Calculated properties

formula  space group  case  functional  remark  result
elemental silicon (Si)  Fd$\bar{3}$m, No. 227  Se substituting for Si at an undissociated 60° dislocation, Burgers vector 1/2⟨110⟩, line along ⟨110⟩, glide plane (111), core structure: glide set, with a 5/7 ring and its core atoms paired along the line, one defect per 15.4 Å of line  HSE06 on r²SCAN geometries  the same calculation in r2SCAN missed its lab check  binding energy to the dislocation (positive if they attract, Fermi level 0.23 eV above the valence band) 0.62 eV; binding energy to the dislocation (positive if they attract, Fermi level 0.73 eV above the valence band) 1.44 eV
carborundum (SiC)  P6$_3$mc, No. 186  Cr substituting for Si at the 90° Si-core basal Shockley partial, 4H polytype, Burgers vector 1/3⟨1-100⟩, line along ⟨11-20⟩, glide plane (0001), core structure: glide set, with the double-period reconstruction, one defect per 12.3 Å of line  HSE06 on r²SCAN geometries  the same calculation in r2SCAN missed its lab check in Si  binding energy to the dislocation (positive if they attract, Fermi level 0.6 eV above the valence band) 1.49 eV; binding energy to the dislocation (positive if they attract, Fermi level 2.91 eV above the valence band) 1.33 eV
gallium monophosphide (GaP)  F$\bar{4}$3m, No. 216  lithium interstitial at the P-core 90-degree Shockley partial, Burgers vector 1/6⟨112⟩, line along ⟨110⟩, glide plane (111), core structure: glide set, with the double-period reconstruction, one defect per 15.4 Å of line  dielectric-dependent r²SCAN hybrid on r²SCAN geometries  the same calculation in r2SCAN missed its lab check in Si; includes the potential of a charged line, which depends on the cell  binding energy to the dislocation (positive if they attract, Fermi level at mid-gap, charge -1 at the core and +1 in the bulk) 0.41 eV
gallium monoarsenide (GaAs)  F$\bar{4}$3m, No. 216  cadmium on the gallium sublattice at the Ga-core 90° Shockley partial dislocation, Burgers vector 1/6⟨112⟩, line along ⟨110⟩, glide plane (111), core structure: glide set, with the double-period reconstruction, one defect per 16.0 Å of line  r2SCAN meta-GGA  this method missed its lab check in Si; includes the potential of a charged line, which depends on the cell  binding energy to the dislocation (positive if they attract, Fermi level at mid-gap, charge +1 at the core and -1 in the bulk) 0.33 eV; binding energy to the dislocation (positive if they attract, charge -1) 0.23 eV
C  Fd-3m  interstitial Li at the 30° Shockley partial, Burgers vector 1/6⟨112⟩, line along ⟨110⟩, glide plane (111), core structure: glide set, with its core atoms paired along the line, one defect per 10.1 Å of line  r2SCAN meta-GGA  this method missed its lab check in Si  binding energy to the dislocation (positive if they attract, Fermi level 0.07 eV above the valence band) 2.80 eV; binding energy to the dislocation (positive if they attract, Fermi level 4.16 eV above the valence band) 5.01 eV
indium monophosphide (InP)  F$\bar{4}$3m, No. 216  substitutional S on the P site at the In-core undissociated 60° dislocation, Burgers vector 1/2⟨110⟩, line along ⟨110⟩, glide plane (111), core structure: glide set, with a 5/7 ring and a single period, one defect per 16.7 Å of line  r2SCAN meta-GGA  this method missed its lab check in Si; includes the potential of a charged line, which depends on the cell  binding energy to the dislocation (positive if they attract, Fermi level 0.22 eV above the valence band) 0.19 eV; binding energy to the dislocation (positive if they attract, Fermi level 0.89 eV above the valence band) 0.26 eV
cadmium(II) telluride (CdTe)  F$\bar{4}$3m, No. 216  copper interstitial at the Cd-core 30-degree Shockley partial, Burgers vector 1/6⟨112⟩, line along ⟨110⟩, glide plane (111), core structure: glide set, unreconstructed, one defect per 18.5 Å of line  r2SCAN meta-GGA  this method missed its lab check in Si; includes the potential of a charged line, which depends on the cell  binding energy to the dislocation (positive if they attract, Fermi level 0.36 eV above the valence band) 0.09 eV; binding energy to the dislocation (positive if they attract, Fermi level 1.12 eV above the valence band) 0.62 eV